Experimentally, SnO2 (tetragonal, P42/mnm) has a formation enthalpy of -577.63 kJ/mol (298 K). With DFT-r2SCAN, we obtain for SnO2 (space group Pbca) (remark: doubtful: it includes the strain energy of another functional's geometry) an E_form of -1.81 eV per atom.

Calculations on rhombohedral TiSnSi8C10 (space group R3m, no. 160) with GFN1-xTB (tight binding) (remark: doubtful: the cell and its end members may not have kept one structure) yield a mixing enthalpy with respect to R3m SnSi4C5 and R3m TiSi4C5 of -2.322 meV per atom.

Calculations on the (100) surface of D022 VPt3 (space group I4/mmm) (7.7 Å film) with DFT-PBE yield an E_vac − E_F of 5.09 eV.

With DFT-r2SCAN, we obtain for Te substituting for Sb (next to 4 Al) in GaAl4Sb5 (space group Cm) (1 in 15) a unit cell dimension a of 7.553 Å, a b lattice parameter of 21.80 Å, a unit-cell edge length c of 4.410 Å, an average of the 4 shortest interatomic distances from the doping site of 2.769 Å and a volume change per atom of 0.888 %.